[r²SCAN] Li₃Y₃Sb₄ in I4̄3d, cubic: net spin moment = 0.00 μ_B/atom
[r²SCAN] Pr₅Ru₃Al₂ in I2₁3, cubic (remark: 4f moments left out): net spin moment = 0.00 μ_B/atom
[r²SCAN+rVV10] sodium hexachloropalladate(IV) in P2₁/c, monoclinic: net spin moment = 0.00 μ_B/atom
[r²SCAN+rVV10] Mn₃O₄(OH)₄ in P1, triclinic: net spin moment = 0.20 μ_B/atom
[r²SCAN+rVV10] NaOsF₆ in R3̄, rhombohedral: net spin moment = 0.00 μ_B/atom
[r²SCAN] Mn₂NiZnSb in P6̄m2, hexagonal: net spin moment = 1.59 μ_B/atom
[rev-vdW-DF2] LaSbTe in Pnma, orthorhombic: net spin moment = 0.00 μ_B/atom
[r²SCAN] scheelite-type NaIO4 in I41/a: net spin moment = 0.00 μ_B/atom
[r²SCAN] YCo₃Pt₂ in P6/mmm, hexagonal: net spin moment = 0.91 μ_B/atom
[PBE] Ag₂BaGeS₄ in I4̄2m, tetragonal: net spin moment = 0.00 μ_B/atom
[r²SCANh] 3R beta-copper(I) thiocyanate in R3m, rhombohedral: net spin moment = 0.00 μ_B/atom
[r²SCAN+rVV10] BP₂ in Cmc2₁, orthorhombic: net spin moment = 0.00 μ_B/atom